Calculated properties

At the DFT (r2SCAN) level, Sr₃Co(CN)₃ [P6₃/m] (T = 300 K) shows a percentage share of four-phonon interactions in the scattering of heat-conducting phonons of 13 and a tunnelling contribution as a percentage of thermal conductivity of 8.
At the DFT (r2SCAN) level, VMoCoPt [Pmmm] shows a quadrupole asymmetry parameter for molybdenum of 0.57.
According to DFT (r2SCAN), lanthanum vanadite [Imma] has a Curie–Weiss temperature of 66 K. As measured, LaVO3 (Pnma) has a Curie-Weiss temperature of -665 K.
According to r²SCAN+rVV10, β-gallia-structured alumina(100) with a lead(001) overlayer has an equilibrium interface separation deq of 3.25 angstrom.
According to r²SCAN with HSE06 band edges, an oxygen self-interstitial (Oᵢ) in scheelite-type dysprosium niobate (in the growth environment that most promotes this defect) has a ΔEf(q = +2) with the Fermi energy at the VBM of 1.00 eV.
At the r²SCAN with HSE06 band edges level, a hafnium-on-magnesium antisite defect (Hf(Mg)) in Mg₂HfO₄ [C2/m] (remark: further charges may be stable) shows a (+2/+1) thermodynamic transition level above the valence band edge of 4.29 eV and a (+2/+1) thermodynamic transition level below the conduction band edge of 1.19 eV.
According to r²SCAN + spin-orbit coupling, inverse spinel Ni₂FeS₄ [Imma] has a m_orb(Fe) for M ∥ c of 0.034 Bohr magnetons and an orbital moment μL of Fe for spins parallel to the a axis of 0.041 Bohr magnetons.
At the r²SCAN+rVV10 level, Ba₂Pd₄PtBi₃ [P4̄m2] shows a principal EFG component Vzz at the Pt site of 5.53 ×10²¹ V/m² and a quadrupole asymmetry parameter for platinum of 0.00.
At the hybrid DFT (HSE06) level, a bismuth-on-palladium antisite defect (Bi(Pd)) in roterbärite (BiCuPdSe₃) shows a (+1/0) thermodynamic transition level above the valence band edge of 0.47 eV, a donor ionization energy (+1/0) of 0.54 eV, an acceptor ionization energy (0/−1) of 0.51 eV and a (0/−1) thermodynamic transition level below the conduction band edge of 0.49 eV.
According to DFT (r2SCAN), ScZr₂Au [P4mm] has a principal EFG component Vzz at the Au site of -15.8 ×10²¹ V/m² and a quadrupole asymmetry parameter for gold of 0.00.
At the r²SCAN with HSE06 band edges level, the niobium vacancy (V(Nb)) in monoclinic aluminum niobate [C2/m] (in the growth environment that most promotes this defect) shows an E_form (EF at midgap) of 6.37 eV.
At the DFT (r2SCAN) level, Cr₄GaAl [P4/mmm] (remark: may be wrong, to judge by measurements) shows a Curie point Tc of 2110 K, a magnetic transition temperature from mean-field theory (MFT) of 3130 K, a Curie–Weiss temperature of -2690 K and a bandwidth of spin-wave excitations of 681 meV.
According to DFT (r2SCAN), CuNiSe2 [Pc] has a Curie–Weiss temperature of 58 K.
According to r²SCAN + spin-orbit coupling, holes in AgSbS [Pnma] (remark: The undoped crystal's own electrons and holes change the coefficient by 10 μV/K or more up to 10¹⁸ per cm³ at 300 K, up to 10¹⁹ at 600 K and up to 10²⁰ at 900 K, and the second set's often at heavier doping and lower temperature too. Those values, of which some even have their sign reversed, hang on the gap, and on giving electrons and holes the same relaxation time. r2SCAN usually makes a gap too narrow) has a S at carrier concentration 1e+19 cm⁻³ and T = 900 K of 4 μV/K.
At the r²SCAN with HSE06 band edges level, a manganese substitutional on zinc (Mn(Zn)) in wurtzite-derived Zn₃WN₄ (site 4b, x/a = 0.25, y/b = 0.33, z/c = 0.5) shows a (0/−1) thermodynamic transition level below the conduction band edge of 0.10 eV.
At the r²SCAN + spin-orbit coupling level, FeNiPt2 [I4/mmm] shows a m_orb(Fe) for M ∥ c of 0.082 Bohr magnetons, a m_orb(Ni) for M ∥ c of 0.038 Bohr magnetons, a m_orb(Pt) for M ∥ c of 0.088 Bohr magnetons, an orbital moment μL of Fe for spins parallel to the a axis of 0.084 Bohr magnetons, an orbital moment μL of Ni for spins parallel to the a axis of 0.022 Bohr magnetons and an orbital moment μL of Pt for spins parallel to the a axis of 0.094 Bohr magnetons.
According to DFT (r2SCAN), VAl [Cmmm] has an energy above the convex hull of 40 meV/atom.
According to DFT (r2SCAN), the Mössbauer signal from 193Ir nuclei in Ti₂RhIr [Cmcm] has an Ir Mössbauer ΔEQ of -1.72 mm/s, a principal EFG component Vzz at the Ir site of -9.89 ×10²¹ V/m² and a quadrupole asymmetry parameter for iridium of 0.91.
According to r²SCAN with hybrid band edges, the a-La₀.₆Ba₀.₄O₁.₃/4H-SiC heterojunction (remark: a learned potential made the glass; this method failed a lab check: barrier for electrons) has a conduction-band offset ΔEc (La₀.₆Ba₀.₄O₁.₃ relative to 4H-SiC) of -0.242 eV.
At the r²SCAN with HSE06 band edges level, a tantalum nitride/Cd₂SeTe(110) stack (remark: this method failed a lab check: a barrier's change between two contacts on one III–V crystal; this method failed a lab check: a barrier's change between two nitrides or other such compounds on Si or Ge) shows a Schottky barrier to the conduction band of -0.03 eV and a Schottky barrier to the valence band of 1.13 eV.
At the r²SCAN + spin-orbit coupling level, ScFeNiP₂ [I4̄m2] shows a m_orb(Fe) for M ∥ c of 0.030 Bohr magnetons and an orbital moment μL of Fe for spins parallel to the a axis of 0.024 Bohr magnetons.
At the r²SCAN + spin-orbit coupling level, HfTaFe [I4mm] shows a magnetocrystalline anisotropy constant of -2.48 MJ/m³ and a MCA energy of -0.77 meV per magnetic atom.
At the r²SCAN with HSE06 band edges level, an antimony substitutional on lead (Sb(Pb)) in α-lead dioxide (chemical potentials set by the host's decomposition products) (remark: further charges may be stable; Its formation energy is below zero at every Fermi level, so either the crystal takes up this defect in bulk, or a competing phase that would limit it isn't listed) shows a ΔEf(q = +1) with the Fermi energy at the VBM of -1.50 eV.
At the DFT (r2SCAN) level, LaPd4Pt2 [I4/mmm] shows a principal EFG component Vzz at the La site of 1.37 ×10²¹ V/m², a magnitude of CQ(La) of 6.84 MHz and a highest La NQR frequency of 1.46 MHz.